Q: What does PW6B95-D3(BJ)//ωB97X-D3(BJ) give for the gas-phase formation of Pt(SiHCl2)Cl(CO)2 and HCl from PtCl2(CO)2 and SiH2Cl2 by silylation (remark: not checked against measurements; a lower saddle may exist)?
A: The enthalpy of the singlet transition state for step 2 of 2 relative to the separated reactants at 298 K is 100.4 kJ/mol.

Q: What does CCSD(T)//ωB97X-D3(BJ) give for the gas-phase bond fission of RuCl(CO)3 yielding Ru(CO)3 + Cl (remark: not checked against measurements)?
A: The BDE at 0 K is 3.43 eV.

Task: estimate the r2SCAN+rVV10 result for the etch step (*Si)3SiBr + Br2(g) → (*Si)2SiBr2 + *SiBr (Br2 breaking the Si-Si back bond) on Si(111):H (1 H per top Si) (in-plane cell area of 1.15 nm²) (remark: this method missed its lab check on barriers; a lower path may exist).
Answer: E_act (adsorbed reactants → TS) 1.37 eV, transition state energy E_TS referenced to the free reactants 1.08 eV, reverse activation energy from an intermediate 0.28 eV and overall activation barrier ΔE‡ (largest uphill difference between any state and a subsequent one) 1.37 eV

Q: What does r2SCAN with HSE06 band edges give for a Se-on-O substitution in ferroelectric orthorhombic hafnium dioxide (4a site coordinated by 3 Hf and 1 O, average neighbour distance 2.21 Å, with elemental reservoirs) (remark: not checked against measurements)?
A: The ΔH_f (E_F = E_VBM + E_g/2) is 6.92 eV and the thermodynamically stable charge state at E_F = E_VBM + E_g/2 is 0.00 e.

Task: estimate the ωB97M-V//PBE0-D3(BJ) result for the gas-phase reaction ZrEt(NMe2)3 → ZrH(NMe2)3 + C2H4 (remark: not checked against measurements).
Answer: ΔH‡_298K for a single step 135.9 kJ/mol, activation Gibbs energy ΔG‡ at 298 K and 1 bar for a single step 141 kJ/mol, activation Gibbs energy ΔG‡ at 500 K and 1 bar for a single step 143 kJ/mol and activation Gibbs energy ΔG‡ at 700 K and 1 bar for a single step 146 kJ/mol

Task: estimate the r²SCAN result for an In atom (bonded to 6 O; 2.90 Å from the defect) at interstitial H (charge +1; as a hydroxyl; nearest metals Zn at 2.2 Å, Ga at 2.5 Å, In at 2.6 Å, In at 2.9 Å and In at 2.9 Å) in amorphous indium gallium zinc oxide with an atomic ratio of In:Ga:Zn = 3:1:2 (remark: not checked against measurements; a learned potential made the glass; without the cell's charged background, about 0.2 eV higher per unit of positive charge; with the core hole its sign may differ).
Answer: initial-state ΔBE(In 1s) vs. the In mean in the defect-free film -0.07 eV and change in the atom's initial-state In 1s binding energy on introducing the defect -0.17 eV

Q: What does rev-vdW-DF2 give for the N adatom defect in free-standing monolayer h-BN (remark: the conduction band edge is a weakly bound state; such values missed their lab check)?
A: The charge-state transition level (+/0) under the CBM is 4.82 eV and the charge-state transition level (0/−) under the CBM is 2.76 eV.

Task: estimate the rev-vdW-DF2//r2SCAN+rVV10 result for CF4/AlN(0001) with NH2 and NH3 on the top-layer Al atoms in a 3:1 ratio (not dissociated, surface concentration 1.00E14 cm-2) (remark: not checked against measurements; the slab has an unscreened polarization field).
Answer: E_slab+ads − E_slab − E_ads,free -0.15 eV

Task: estimate the ωB97M-V//ωB97X-D3(BJ) result for the gas-phase EI fragmentation YCl2Br + e⁻ → [YClBr]⁺ + Cl + 2e⁻ (remark: not checked against measurements).
Answer: minimum energy thermochemically required for the reaction at 0 K 11.90 eV

Task: estimate the HSE06+D3(BJ)//r2SCAN+rVV10 result for an isolated Ru adatom on the clean p(2×2) buckled-dimer Ge(100) surface (surface reaction allowed) (remark: the same calculation in r2SCAN+rVV10 missed its lab check; an atom lies within the surface; it reacts with the surface, and a lower structure may well be missing; the program warned about an electronic state).
Answer: adatom adsorption energy vs. free atom, sign chosen so that positive means bound 4.00 eV

Q: What does HSE06 (partly with r2SCAN force constants) + T-matrix and Boltzmann transport give for an Al-on-Si substitution in 4H-silicon carbide (4H phase, 1×10²⁰ cm⁻³ defects on Si h sites, charge state -1, at 300 K, within the RTA, without free-carrier scattering) (remark: the same calculation in r2SCAN missed its lab check on dopants that give free carriers; the defect's scattering is probably a little low)?
A: The frequency below which phonons contribute 50% of κ_L is 4.5 THz and the MFP at the 50% point of the phonon thermal conductivity accumulation function is 1000 nm.

Q: What does RPBE ΔSCF on r2SCAN+rVV10 geometries give for a surface Mo atom (bonded to 2 O and 10 Mo, and to Cl of the adsorbate; 1.1 Å below the adsorbate-free surface's top heavy atom) beside intact adsorbed TiCl4 on Mo(110), with half a layer of O in threefold hollows (2×1) (coverage 0.89 per nm²) (remark: its lab check passed, but had no case like this; partly dissociated, with a bond stretched by over 18%; at best metastable, as a reacted form is lower)?
A: The Mo 3d5/2 XPS peak position on a Fermi-referenced binding-energy scale calibrated with one measured line is 228.23 eV and the Mo 3d5/2 binding energy shift relative to the substrate peak is 0.34 eV.

Q: What does transition-state theory on rev-vdW-DF2//r2SCAN+rVV10 give for the reaction AlMe3 → AlMe2* + Me* (AlMe3 = trimethylaluminium) at a full inhibitor layer of acetic acid (bound by AcOH → C2H3O2* + ½ H2; 6.7 per nm²), less one molecule per cell, on clean copper (111) surface (1.48 nm² slab cell, gas phase at 10 Pa) (remark: not checked against measurements; from a constrained structure, not a true saddle; the inhibitors move aside, over an unknown barrier; the true top may be higher; with estimated vibrations)?
A: The E_a(from adsorbed state, 250 °C) in the Arrhenius rate law is 0.81 eV, the log10 k_fwd (k_fwd in s⁻¹, adsorbed reactant) at 250 °C is 5.3, the log10 of the rate constant of the reverse reaction in s⁻¹ at 250 °C is -4.3 and the log10 γ (γ = reaction probability per collision) at 250 °C is -4.4.

Q: What does r²SCAN give for the Si adatom on Mo/Si-terminated A15 Mo3Si(100) (lowest-energy termination, no surface reconstruction) (remark: this method missed its lab check on pure metals' adatoms)?
A: The migration energy barrier ΔE_m for the faster of two perpendicular axes in the surface plane is 0.58 eV, the activation energy of diffusion, formation plus migration (along the faster of two perpendicular surface axes, stoichiometric crystal at 300 °C) is 1.34 eV, the hopping barrier in the slower of two perpendicular in-plane directions is 0.58 eV and the activation energy of diffusion, formation plus migration (along the slower of two perpendicular surface axes, stoichiometric crystal at 300 °C) is 1.34 eV.

Task: estimate the optB88-vdW//rev-vdW-DF2 result for the reaction Co(CH2CHCH2)(CO)3(g) + Si2H6(g) → CoSi2(s) + CH3CHCH2(g) + 3 CO(g) + 5/2 H2(g) (remark: this method missed its lab check, putting depositions too far uphill).
Answer: ZPE-uncorrected reaction energy (electronic energies only) 0.36 eV, reaction free energy ΔG(T = 200 °C, p_i = 1 bar for each gas) -2.52 eV, reaction free energy ΔG(T = 300 °C, p_i = 1 bar for each gas) -3.07 eV and reaction free energy ΔG(T = 400 °C, p_i = 1 bar for each gas) -3.62 eV

Q: What does binary-encounter-Bethe (BEB) theory on Hartree-Fock orbitals with an ωB97M-V threshold give for gaseous ReOBr (name: bromooxorhenium) (remark: not checked against measurements; Hartree-Fock's electronic state may differ from DFT's)?
A: The total electron ionization cross section at 10 eV is 0.0734 Å², the total electron ionization cross section at 12 eV is 0.438 Å², the total electron ionization cross section at 15 eV is 1.65 Å², the total electron ionization cross section at 20 eV is 3.98 Å², the total electron ionization cross section at 30 eV is 6.96 Å² and the total electron ionization cross section at 50 eV is 9.25 Å².